DFT results

At the EAM (force field) level, Ni<sub>2</sub>PdCo in #10 shows an atomic volume of 12 A^3/atom.
At the LDA level, Ti2AlN in P63/mmc shows an atomic volume of 13 A^3/atom.
At the r2SCAN level, NiPtCo in #156 shows a total magnetic moment per atom of 1.0 Bohr magnetons per atom.
According to PBEsol, AlCuNi in #156 has a heat of formation of -0.1 eV per atom.
At the PBEsol level, CdZnSeS in R3m shows an atomic volume of 24 A^3/atom.
According to PBE, chalcopyrite copper aluminium diselenide has a cell parameter a of 5.647 angstrom, a cell parameter along the c axis of 11.16 angstrom, a calculated density of 4.639 g/cm³, an avg. NN distance r<sub>NN</sub> of 2.433 angstrom and a Cu–neighbour distance averaged over the 4 closest atoms of 2.440 angstrom. Experiment gives it a = 5.6, c = 10.91 Å (chalcopyrite) and a density of 4.69 g/cm³ (chalcopyrite, 298 K).
At the MACE-MPA-0+D3(BJ) (machine-learned potential) level, TiSiC<sub>2</sub> in #186 shows a bulk elastic modulus of 179 GPa.
According to HSE06, a sheet of CrSe2 has a calculated bandgap of 0.0 eV.
At the r2SCAN level, PdCuNi<sub>2</sub>Co<sub>2</sub> in #156 (1/1 SL) shows a calculated bandgap of 0.0 eV.
According to r2SCAN, ZnHf<sub>2</sub> in #139 has a calculated density of 11.98 g/cm³, an avg. NN distance r<sub>NN</sub> of 2.894 angstrom, a cell parameter a of 3.231 angstrom, a cell parameter along the c axis of 11.21 angstrom and a Hf–neighbour distance averaged over the 4 closest atoms of 2.894 angstrom. In experiments on it, a = 3.25, c = 11.21 Å (MoSi2 type).
At the LDA (VWN) level, CoMnP<sub>4</sub> in #10 shows a total magnetic moment per atom of 0.0 Bohr magnetons per atom.
According to SevenNet-0 (machine-learned potential), BaSrTiRuO6 in P4/mmm (2 + 2 superlattice) has a heat of formation of -2.5 eV per atom.